ordered W₀.₅Mo₀.₅Te₂, freestanding sheet, isotropic in-plane strain of +1% / r²SCAN / ionization energy: 4.9 eV
KCo₃F₇ in C2/c, monoclinic / PBE+U / formation energy: -2.4 eV/atom
BaPbN₂C₂S₂Cl₂ in Pm, monoclinic / revTPSS / calculated smallest direct gap: 3.157 eV
ordered PbS₀.₅Se₀.₅ in Pmn2₁, orthorhombic / LDA / formation energy: -0.7 eV/atom
rhombohedral GeSe in R3m, rhombohedral, (0001)-plane biaxial strain: +2% / PBEsol / lowest optical phonon at the zone centre (negative if imaginary): -30.30 cm⁻¹
HS in Fm-3m / r²SCAN+rVV10 / calculated band gap: 0.0 eV
ordered Zn₀.₅Hg₀.₅S in P3m1, trigonal / PBEsol / mean electron effective mass: 0.06 m_e
Cu₅CrF₈ in R3̄m, rhombohedral / PBE+U / largest spin moment on one atom: 2.980 μB